Calculated properties

- orthorhombic ZrO2 (zirconia) (space group Pca2_1), polar o-phase (b < c < a setting), (110)[001] shear, remaining stresses relaxed: r²SCAN (remark: past the peak, where the crystal may have given way) strain energy at 8.3% shear strain 19.3 meV atom⁻¹
- AlSb (space group F-43m), in shear on (111) along [11-2], other stresses relaxed: r²SCAN strain energy at 21% shear strain 87.1 meV atom⁻¹, strain energy at 24.5% shear strain 113.6 meV atom⁻¹, strain energy at 28% shear strain 141.8 meV atom⁻¹, strain energy at 31.5% shear strain 171.0 meV atom⁻¹, strain energy at 35% shear strain 201.0 meV atom⁻¹, strain energy at 38.5% shear strain 231.0 meV atom⁻¹
- Ge (germanium) (space group Fd-3m), ordered alloy with titanium at a site fraction x = 1/16 on the germanium sublattice, neutral Ge15Ti supercell, space group F-43m, (111)[11-2] shear, all other stress components relaxed: r²SCAN strain energy at 1.4% shear strain 0.5 meV atom⁻¹, strain energy at 3.5% shear strain 3.0 meV atom⁻¹, strain energy at 7% shear strain 11.8 meV atom⁻¹, strain energy at 10.5% shear strain 25.8 meV atom⁻¹, strain energy at 14% shear strain 44.2 meV atom⁻¹, strain energy at 17.5% shear strain 66.3 meV atom⁻¹
- tetragonal TiAl (titanium aluminide) (space group P4/mmm), L1₀ structure, shear on the (111) plane in the [11-2] direction, all other stress components relaxed: r²SCAN (remark: run without spin, though a magnetic state lies lower at the highest stress; past the first instability in r2SCAN) strain energy at 14% shear strain 42.2 meV atom⁻¹, strain energy at 17.5% shear strain 61.3 meV atom⁻¹, strain energy at 21% shear strain 81.8 meV atom⁻¹, strain energy at 22.8% shear strain 92.2 meV atom⁻¹, strain energy at 24.5% shear strain 102.2 meV atom⁻¹
- cubic TaC (tantalum carbide) (space group Fm-3m), under [110] uniaxial tensile stress: r²SCAN (remark: past the first instability in r2SCAN) strain energy at 25% tensile strain 646.2 meV atom⁻¹, strain energy at 27.5% tensile strain 737.3 meV atom⁻¹, strain energy at 30% tensile strain 830.1 meV atom⁻¹, strain energy at 32.5% tensile strain 924.7 meV atom⁻¹, strain energy at 35% tensile strain 1020.2 meV atom⁻¹, strain energy at 37.5% tensile strain 1115.8 meV atom⁻¹
- cubic NbN (niobium nitride) (space group Fm-3m), one-dimensional strain normal to (110), laterally clamped: r²SCAN (remark: in r2SCAN the structure is unstable, or nearly so, even before it's strained) strain energy at 1.2% tensile strain 2.3 meV atom⁻¹, strain energy at 3% tensile strain 13.6 meV atom⁻¹, strain energy at 6% tensile strain 50.4 meV atom⁻¹, strain energy at 9% tensile strain 103.9 meV atom⁻¹, strain energy at 12% tensile strain 168.4 meV atom⁻¹, strain energy at 15% tensile strain 238.4 meV atom⁻¹
- hexagonal BN (boron nitride) (space group P6_3mc), WZ, (0001)[2-1-10] shear loading, other σij = 0: r²SCAN strain energy at 1.4% shear strain 1.3 meV atom⁻¹, strain energy at 3.5% shear strain 7.9 meV atom⁻¹, strain energy at 7% shear strain 31.3 meV atom⁻¹, strain energy at 10.5% shear strain 69.9 meV atom⁻¹, strain energy at 14% shear strain 122.6 meV atom⁻¹, strain energy at 17.5% shear strain 188.5 meV atom⁻¹
- TiN (titanium nitride) (space group Fm-3m), ordered alloy with chromium at a site fraction x = 1/8 on the titanium sublattice, neutral Ti7CrN8 cell of symmetry Fm-3m, in tension along [100], other stresses relaxed: r²SCAN (remark: the magnetic moment jumps along the path) strain energy at 1% tensile strain 1.6 meV atom⁻¹, strain energy at 2.5% tensile strain 9.3 meV atom⁻¹, strain energy at 5% tensile strain 33.5 meV atom⁻¹, strain energy at 6.2% tensile strain 49.6 meV atom⁻¹, strain energy at 7% tensile strain 60.8 meV atom⁻¹